Crystal	Space group	System	Functional	Remark	Result
Ba₃Ge₄	Cmmm	neutral Ge interstitial (Geᵢ), 28-atom supercell	PBEsol	-	largest displacement of a host atom 0.518 Å
PtTa2S2Se4	C2/m	-	rev-vdW-DF2	-	ΔEf -0.8 eV/atom
SrMgZn2F8	Cmmm	Ga substituting for Zn, 1 in 8	r2SCAN+rVV10	doubtful: it includes the strain energy of another functional's geometry	substitution energy E_sub 1.6 eV
TaMgSrBaO₆	F-43m	Zr on the Sr site (Zr_Sr), 1/4 substitution	PBEsol	-	density of states within about 0.4 eV of the Fermi energy 0.567 states/eV per atom
minium (red lead)	-	Fe on the Pb site (Fe_Pb) (3-fold site), 1/12 substitution	r2SCAN	-	a-axis lattice constant 8.888 Å; unit-cell edge length c 6.645 Å; mean dopant-site bond length (CN = 3) 1.869 Å; atomic volume change ΔΩ/Ω0 -0.156 %
GaNiZnO₄	Imma	Au on the Zn site (Au_Zn), 1/4 substitution	EV93	-	density of states within about 0.4 eV of the Fermi energy 0.253 states/eV per atom; spin polarisation of the electronic states near the Fermi level 76.47 %; M_tot per cell 2.998 μB; largest local spin magnetic moment μ_spin 0.869 μB
ZnMg₅GeO₈	Immm	-	PBE0	-	computed energy band gap 6.1 eV
ZnNiCoTi	I-4m2	Ir on the Co site (Ir_Co), 1/8 substitution	r2SCAN	-	density of states within about 0.4 eV of the Fermi energy 0.516 states/eV per atom
Pb3CdSeTe3	Cm	(010) surface, 4.4 Å film	HSE06	-	specific surface energy 0.1 J/m²
Zr₅Hf₄Mg	P4/mmm	(101) surface plane, d_slab = 9.3 Å	LDA	-	WF 3.1 eV
Zn₂Ca₂PS₂Cl	Imm2	-	r2SCAN	-	volume 22 Å3/atom
InSc₂S	R-3m	(11-20) surface plane, d_slab = 3.5 Å	HISS	-	computed energy band gap 0.0 eV
NaRb₂As	P6₃/mmc	Ge on the As site (Ge_As), 1/8 substitution	PBEsol	-	substitution energy E_sub 1.8 eV
MoZrO₄	Cmmm	(100) surface plane, d_slab = 10.0 Å	PBEsol	-	specific surface energy 1.2 J/m²
Zn₅NiSc₆	Cmmm	(010) surface plane, d_slab = 20.8 Å	LDA	doubtful: it includes the strain energy of another functional's geometry	specific surface energy 1.7 J/m²
Zn₂Hg₂S₃Te	P3m1	(11-20) surface plane, d_slab = 6.1 Å	r2SCAN	-	ionization potential 5.7 eV
Sn₃Si₅CGe₇	Cm	neutral Si vacancy (V_Si) (site 3 of 5), 48-atom supercell	HSE06	-	density of states within about 0.4 eV of the Fermi energy 0.131 states/eV per atom
tavorite-type LiPVO₄F	-	Mo on the vanadium site (Mo_V) (site 1 of 2), x_Mo = 16.7%	r2SCAN	-	M_tot per cell 13 μB
HfCu₂Se₂Te	C2/m	(110) surface plane, d_slab = 11.5 Å	HSE06	-	CBM depth below vacuum 4.2 eV
Co4CuGa5	P4/mmm	(110) surface, 6.0 Å film	r2SCAN	doubtful	magnetic moment per atom 0.4 μB per atom
Sc3Pd2Al2Ga2	Pm	-	HSE06	-	ΔEf -0.9 eV/atom
Ag₃Au₂	C2/m	(001) surface plane, d_slab = 4.5 Å	r2SCAN+SOC	-	density of states within about 0.2 eV of the Fermi energy 0.223 states/eV per atom
CdZnS2	Pna21	-	PET-OMAD-S+D3(BJ) (machine-learned potential)	-	ΔEf -0.8 eV/atom
YScB4	P6/mmm	-	r2SCAN	-	a-axis lattice constant 3.215 Å; unit-cell edge length c 7.414 Å